First-principles data

We ran r2SCAN meta-GGA on orthorhombic Sr2ZnPAs in No. 36 and found that its harmonic mean of the directional hole effective masses is 0.349 mₑ, its polycrystalline shear modulus in the Voigt-Reuss-Hill approximation is 29.52 GPa, its aggregate Young's modulus Y (VRH) is 73.78 GPa, its Poisson's ratio (Hill) is 0.249 and its vL (polycrystal) is 4.492 km/s.
When a two-dimensional (2D) nanosheet of monoclinic Sb6S4Se2Te3 in No. 8 (2L) is calculated with r²SCAN+D3(BJ), the harmonic mean of the directional hole effective masses is 0.546 mₑ.
When tetragonal GaAl4As5 in No. 119 is calculated with DFT-LDA, the harmonic mean of the directional hole effective masses is 0.194 mₑ.
When Li2LaSbO4 in Imma is calculated with HSE06 hybrid DFT, the harmonic mean of the directional hole effective masses is 0.205 mₑ.
We ran HLE17 on monoclinic In2Ga2TeSe2S in No. 6 and found that its harmonic mean of the directional hole effective masses is 0.365 mₑ.
We ran LMBJ on tetragonal LiCu2TaSe4 in No. 111 (remark: doubtful) and found that its harmonic mean of the directional hole effective masses is 0.855 mₑ.
We ran r2SCAN meta-GGA on tetragonal LaYSbO4I in No. 139 and found that its harmonic mean of the directional hole effective masses is 3.490 mₑ and its mixing energy relative to LaY2O4I and LaSb2O4I in the P4/mmm structure is -53.18 meV/atom.
When Li2ZnSi in F-43m is calculated with optPBE-vdW (remark: doubtful: the gap is so narrow that the bands may be inverted), the harmonic mean of the directional hole effective masses is 0.123 mₑ.
We ran DFT-LDA on monoclinic Ga2BP3 in No. 8 and found that its harmonic mean of the directional hole effective masses is 0.246 mₑ.
When rhombohedral InGa5NP4As in No. 146 is calculated with r²SCAN+D3(BJ)-ATM, the harmonic mean of the directional hole effective masses is 0.251 mₑ and the mixing energy relative to In6NP4As and Ga6NP4As in the R3 structure is 2.941 meV/atom.
When K2PtI2Br2 in Cmmm is calculated with TPSS (remark: doubtful), the harmonic mean of the directional hole effective masses is 1.781 mₑ.
When a two-dimensional (2D) nanosheet of monoclinic InSiS3 in No. 12 (2L) is calculated with rev-vdW-DF2 (remark: doubtful), the harmonic mean of the directional hole effective masses is 0.854 mₑ.